Computed values

Compound & Symmetry & measured & Method & Result \\
\hline
β-gallium(III) nitride & - & band gap = 3.28 eV (zincblende, 0 K) & HSE03 & calculated band gap 2.6 eV \\
ordered W$_{0.125}$Mo$_{0.875}$N & P2/m & - & DFT (PBE) & shortest distance from N to its first shell of neighbours 2.146 Å; longest distance from N to its first shell of neighbours 2.223 Å \\